Computed values

Hf2ZrSnSe4Te3S, sheet
functional: r2SCAN
remark: doubtful: the cell and its end members may not have kept one structure
E_mix (reference: Hf2Zr2Se4Te3S and Hf2Sn2Se4Te3S sheets of the same type): 1.865 meV/atom